am-Ga2O3, Ga atom (bonded to 5 O at 1.87 to 1.98 Å) (the higher in coupling of 2 such), quenched, defect-free, sample ID 6 / LAK on r²SCAN geometries (remark: such values missed their lab check; a learned potential made the glass) / C_Q(⁷¹Ga): 19.0 MHz
amorphous indium gallium zinc oxide with an atomic ratio of In:Ga:Zn = 1:2:1, Ga atom (bonded to 4 O; 3.26 Å from the defect) at an O vacancy (charge 0; the missing O was bonded to 1 In, 1 Ga and 1 Zn; nearest metals Ga at 1.6 Å, Zn at 1.8 Å, In at 2.5 Å, Zn at 3.2 Å and Ga at 3.3 Å) / LAK on r²SCAN geometries (remark: such values missed their lab check; a learned potential made the glass) / C_Q(⁷¹Ga): -8.6 MHz
non-crystalline In-Ga oxide of metal composition In:Ga = 1:5, Ga atom (bonded to 5 O; 3.11 Å from the defect) at an O vacancy (charge +2; the missing O was bonded to 1 In and 2 Ga; nearest metals Ga at 2.4 Å, Ga at 2.6 Å, In at 2.6 Å, In at 3.0 Å and Ga at 3.1 Å) / HSE06 on r²SCAN geometries (remark: such values missed their lab check; a learned potential made the glass; includes a lasting rearrangement of the glass) / C_Q(⁷¹Ga): -13.2 MHz
non-crystalline Ga-Zn oxide of metal composition Ga:Zn = 2:1, Ga atom (bonded to 4 O; 3.72 Å from the defect) at an O vacancy (charge +2; the missing O was bonded to 2 Ga and 1 Zn; nearest metals Ga at 1.9 Å, Ga at 2.0 Å, Zn at 2.0 Å, Zn at 3.2 Å and Ga at 3.3 Å) / r2SCAN meta-GGA (remark: such values missed their lab check; a learned potential made the glass; includes a lasting rearrangement of the glass; the sign means little, as η is near 1) / C_Q(⁷¹Ga): 12.6 MHz / ηQ: 0.90
non-crystalline Ga-Zn oxide of metal composition Ga:Zn = 5:1, Ga atom (bonded to 6 O at 1.88 to 2.29 Å), quenched, defect-free, sample ID 7 / LAK on r²SCAN geometries (remark: such values missed their lab check; a learned potential made the glass) / C_Q(⁷¹Ga): 28.5 MHz
amorphous indium gallium zinc oxide with an atomic ratio of In:Ga:Zn = 1:4:1, Ga atom (neighbours O at 1.87, 1.88, 1.91, 1.94 and 2.30 Å; nearest metal Zn at 2.98 Å; 2.84 Å from the defect) at interstitial H (charge +1; as a hydroxyl; nearest metals Ga at 2.3 Å, In at 2.5 Å, In at 2.5 Å, Ga at 2.6 Å and Ga at 2.8 Å) / r2SCAN meta-GGA (remark: such values missed their lab check; a learned potential made the glass) / C_Q(⁷¹Ga): -18.0 MHz / ηQ: 0.36
amorphous In-Ga-Zn oxide (In:Ga:Zn = 3:1:1), Ga atom (bonded to 5 O at 1.88 to 2.16 Å), defect-free, quenched sample 5 / r²SCAN with semicore states (remark: such values missed their lab check; a learned potential made the glass) / C_Q(⁷¹Ga): 12.5 MHz
amorphous indium gallium zinc oxide with an atomic ratio of In:Ga:Zn = 3:2:1, Ga atom (bonded to 5 O at 1.84 to 2.00 Å), quenched, defect-free, sample ID 6 / LAK on r²SCAN geometries (remark: such values missed their lab check; a learned potential made the glass) / C_Q(⁷¹Ga): -15.7 MHz
non-crystalline Ga-Zn oxide of metal composition Ga:Zn = 1:1, Ga atom (bonded to 5 O; to 4 O without the defect; 3.82 Å from the defect) at interstitial H (charge -1; as H on metal; nearest metals Zn at 1.6 Å, Zn at 2.2 Å, Zn at 2.4 Å, Zn at 2.8 Å and Ga at 2.8 Å) / r2SCAN meta-GGA (remark: such values missed their lab check; a learned potential made the glass; usually not the lowest form at this charge; includes a lasting rearrangement of the glass; the sign means little, as η is near 1) / C_Q(⁷¹Ga): -14.0 MHz / ηQ: 0.95
amorphous indium gallium zinc oxide with an atomic ratio of In:Ga:Zn = 2:3:1, Ga atom (bonded to 4 O; 3.29 Å from the defect) at an O vacancy holding two H (charge +2; as one H on metal and a hydroxyl; the missing O was bonded to 1 In, 2 Ga and 1 Zn; nearest metals Ga at 1.8 Å, Ga at 2.3 Å, In at 2.4 Å, Zn at 2.8 Å and Ga at 3.4 Å) / r2SCAN meta-GGA (remark: such values missed their lab check; a learned potential made the glass; the sign means little, as η is near 1) / C_Q(⁷¹Ga): 17.4 MHz / ηQ: 0.92
non-crystalline In-Ga oxide of metal composition In:Ga = 1:2, Ga atom (bonded to 4 O; 3.29 Å from the defect) at an O vacancy (charge 0; the missing O was bonded to 2 In and 2 Ga; nearest metals In at 1.8 Å, Ga at 2.1 Å, Ga at 2.1 Å, In at 2.6 Å and Ga at 3.3 Å) / LAK on r²SCAN geometries (remark: such values missed their lab check; a learned potential made the glass) / C_Q(⁷¹Ga): 13.2 MHz
non-crystalline In-Ga oxide of metal composition In:Ga = 1:1, Ga atom (bonded to 5 O at 1.83 to 1.98 Å), quenched, defect-free, sample ID 6 / r²SCAN with semicore states (remark: such values missed their lab check; a learned potential made the glass) / C_Q(⁷¹Ga): 30.7 MHz